aqueous conversion of [Cd(C2H4NO2)2(H2O)2] (distorted octahedral, singlet, ligand bound by 2 amine N and 2 carboxyl O) to [Cd(C2H4NO2)2(H2O)] (trigonal bipyramidal, singlet, ligand bound by 2 amine N and 2 carboxyl O), balanced by liquid water; ligand, in any protonation state: glycinate | PBE0-D3(BJ)/SMD//B3LYP-D4 with no outer waters (remark: not checked against measurements) | ΔG⦵ at 25 °C: -0.5 kJ/mol